formula	system	theory	remark	transition level above valence band of amorphous ZrO2 (+2/0) [eV]
O vacancy decorated with 2 H atoms near the amorphous ZrO₂/amorphous Al₂O₃ interface	0.1 Å into the amorphous Al2O3 from interface 1	HSE06 hybrid DFT	one site in one model; this method missed its lab check	3.66